monoclinic BaRh2Si9 in C2/c; HSE; theoretical minimum direct energy gap 0.56 eV; density 4.81 g/cm³; formation energy with respect to competing phases -2 meV per atom
(1 0 0) tetragonal garnet calcium metagermanate surface; r²SCAN; surface formation energy 2.1 J/m^2